Computed values

otherwise H-terminated Ge(001)-(2×1), reaction Si3H8(g) → Si3H7* + H* (dissociative adsorption) at the two atoms of one dimer (bare Ge and bare Ge), periodic surface cell, 2.56 nm² by r2SCAN+rVV10 => zero-point correction to the activation barrier (from the adsorbed state) -0.03 eV, zero-point correction to the transition-state energy (relative to the separated reactants) -0.02 eV, zero-point correction to the adsorption energy before reaction 0.01 eV, zero-point correction to the reaction energy (from the separated reactants to the product) 0.04 eV
GaAs, Au_{i}, charge state +1, free-carrier scattering neglected by HSE06 (partly with r2SCAN force constants) + T-matrix and Boltzmann transport (remark: the same calculation in r2SCAN missed its lab check on dopants that give free carriers; the defect's scattering is probably a little low; rough, as an atom is too loosely held to be harmonic) => threshold defect concentration (lowering the lattice thermal conductivity at 300 K by 10%) 2.3e+18 cm⁻³, threshold defect concentration (lowering the lattice thermal conductivity at 300 K by 50%) 4.9e+19 cm⁻³
amorphous In-Ga oxide (In:Ga = 2:1), O atom (bonded to 3 In and 1 Ga at 2.07 to 2.20 Å), defect-free, quenched sample 4 by HSE06 on r2SCAN geometries (remark: such values missed their lab check; a learned potential made the glass) => quadrupole coupling C_Q of ¹⁷O -1.76 MHz
gaseous B(CH3)2(OH) by ωB97X-D3(BJ) => dipole moment 1.45 D
ZnSe, Sn_{Zn}, N↑ − N↓ equivalent to 1 μB at q = +1 and 0 μB at q = 0 by DD-r2SCAN (remark: such values missed their lab check) => emission width at 0 K (electron capture at charge +1) 0.22 eV, emission width at 0 K (hole capture at charge 0) 0.21 eV
Si vacancy with added 2 H near the interface of SiO2 on the polar faces of 4H-SiC, in the 4H-SiC, 0.7 Å away from interface 1 with SiO2, Si face (0001) by HISS (remark: one site in one model; the passivant doesn't stay bonded at the defect; the defect moves or rebonds away from this site; includes a wider rearrangement of the stack; its depth differs with its charge; a broken-symmetry spin state; the same calculation in HSE06 missed its lab check) => transition level above valence band of 4H-SiC (+4/0) 0.34 eV
a-InGaZnO4, O atom (bonded to 1 In, 1 Ga and 2 Zn; to 1 In, 1 Ga and 1 Zn without the defect; 2.89 Å from the defect) at an O vacancy with one H 2.1 Å away (charge -1; as H on metal; the missing O was bonded to 1 Ga and 2 Zn; the metals nearest to the vacant site are Zn at 1.4 Å, Ga at 1.6 Å, Zn at 2.8 Å, Zn at 3.4 Å and Zn at 3.6 Å) by LAK on r2SCAN geometries (remark: such values missed their lab check; a learned potential made the glass; metals trap two of the electrons, and in HSE06 such forms are almost never as stable as charge +1) => quadrupole coupling C_Q of ¹⁷O 3.60 MHz
ScAl (Pm-3m), vacancy-mediated migration of K, replacing aluminum, with an aluminum-site vacancy as its partner by PBEsol on r2SCAN geometries (remark: not checked against measurements) => solute-vacancy binding energy (positive if they attract) 0.50 eV
model 2 of the a-SiO2/a-InGaZnO4 interface with a nearby oxygen vacancy, in the amorphous SiO2, 0.4 Å away from interface 1 by TASK (remark: one site in one model; includes a wider rearrangement of the stack; an unsure charge correction; the same calculation in HSE06 missed its lab check) => transition level above valence band of amorphous InGaZnO4 (+2/0) 0.75 eV
solid CaF2 (Fm-3m), etch reaction CaF2(s) + HNMe2(g) → CaF(NMe2)(g) + HF(g) by ωB97M-V//r2SCAN+rVV10 (remark: only r2SCAN+rVV10 has a lab check's verdict) => overall reaction energy per atom removed 6.28 eV
Cu (Fm-3m), Ni randomly substituted for Cu, defect-to-lattice-site ratio 25.0:100 by DFT (PBEsol) => shortest distance from Ni to the nearest Ni 2.42 Å, shortest distance from Ni to the nearest Cu 2.44 Å, shortest distance from Cu to the nearest Cu 2.46 Å
hydrogen interstitial (H_i) in a-In-Sn-Zn-O with In:Sn:Zn = 4:1:1, 150-atom cell, configuration 1, Fermi energy at the conduction band edge, ½H2 reference by HSE06 (relaxed in HSE06) (remark: a learned potential made the glass; not checked against measurements) => formation energy at the most stable site (charge +1) -1.40 eV, formation energy at the most stable site (charge -1, counting only the hydride at -1) 0.94 eV